According to DD-r²SCANH with spin-orbit coupling, YTiNbO6 [P21/c] has a DD-r²SCANH E_g(min. direct) − E_g(fundamental) of 0.00 eV.
According to DD-r²SCANH with spin-orbit coupling, Na2AuAs [Cmcm] has a DD-r²SCANH E_g(min. direct) − E_g(fundamental) of 0.16 eV.
At the DD-r²SCANH with spin-orbit coupling level, Sn2O(SO4) [P-421c] shows a DD-r²SCANH E_g(min. direct) − E_g(fundamental) of 0.00 eV.
At the DD-r²SCANH with spin-orbit coupling level, ZnReSiO2N2 [P-4m2] shows a DD-r²SCANH E_g(min. direct) − E_g(fundamental) of 0.04 eV.
According to DD-r²SCANH with spin-orbit coupling, KBaBiWO6 [P21/m] has a DD-r²SCANH E_g(min. direct) − E_g(fundamental) of 0.02 eV.
According to DD-r²SCANH with spin-orbit coupling, Ca2CuGa2P3 [P-6m2] has a DD-r²SCANH E_g(min. direct) − E_g(fundamental) of 0.50 eV.
At the DD-r²SCANH with spin-orbit coupling level, tetragonal WO3 [P4/ncc] shows a DD-r²SCANH E_g(min. direct) − E_g(fundamental) of 0.00 eV.
According to DD-r²SCANH with spin-orbit coupling, Zn5S3F4 [P-4m2] has a DD-r²SCANH E_g(min. direct) − E_g(fundamental) of 0.00 eV.
At the DD-r²SCANH with spin-orbit coupling level, o-Zr3N4 shows a DD-r²SCANH E_g(min. direct) − E_g(fundamental) of 0.00 eV.
According to DD-r²SCANH with spin-orbit coupling, Cs2K2PdTe2Cl2 [Pbam] has a DD-r²SCANH E_g(min. direct) − E_g(fundamental) of 0.72 eV.
At the DD-r²SCANH with spin-orbit coupling level, BaPbZr2O6 [R3] shows a DD-r²SCANH E_g(min. direct) − E_g(fundamental) of 0.31 eV.
At the DD-r²SCANH with spin-orbit coupling level, Cs2GaTaSe4S [C2/m] shows a DD-r²SCANH E_g(min. direct) − E_g(fundamental) of 0.00 eV.
At the DD-r²SCANH with spin-orbit coupling level, Bi2Hg3OF10 [P1] shows a DD-r²SCANH E_g(min. direct) − E_g(fundamental) of 0.00 eV.
According to DD-r²SCANH with spin-orbit coupling, HgIn2GaSnP5 [P21] has a DD-r²SCANH E_g(min. direct) − E_g(fundamental) of 0.00 eV.
At the DD-r²SCANH with spin-orbit coupling level, LiBiO3 [Pnna] shows a DD-r²SCANH E_g(min. direct) − E_g(fundamental) of 0.00 eV.
At the DD-r²SCANH level, Be2BPN4 [C2221] shows a DD-r²SCANH E_g(min. direct) − E_g(fundamental) of 0.31 eV.